compound  space group  system  theory  result
Ba2CuGa7  P4mm  neutral Ba vacancy (next to 4 Cu and 12 Ga), 30-atom cell  r²SCAN  density of states within about 0.4 eV of the Fermi energy 0.371 states/eV per atom
PdCr2Te4  I41/amd  -  vdW-DF2  density of states within about 0.4 eV of the Fermi energy 0.524 states/eV per atom; spin polarization near the Fermi level 23.95 %; maximum local spin moment 2.733 μ_B
Ca3Ni4Sn4  I-43m, cubic  -  r²SCAN+rVV10  density of states within about 0.4 eV of the Fermi energy 0.583 states/eV per atom
Ta10Nb  C2/m, monoclinic  -  HSE12s  density of states within about 0.4 eV of the Fermi energy 1.135 states/eV per atom
Ti5TaIr2  P-4m2, tetragonal  Ru_Ir, 1/8 substitution  r²SCAN+rVV10  density of states within about 0.4 eV of the Fermi energy 1.093 states/eV per atom
NbS  P-3m1  Mo substituting for Nb, 1 in 18  TM  density of states within about 0.4 eV of the Fermi energy 0.637 states/eV per atom
Ca4AuAg2In  R-3m, rhombohedral  Y_Ca (14-fold site), 1/16 substitution  HSE03  density of states within about 0.4 eV of the Fermi energy 0.500 states/eV per atom
Sc2Se  Pnma, orthorhombic  -  vdW-DF3-opt1  density of states within about 0.4 eV of the Fermi energy 0.955 states/eV per atom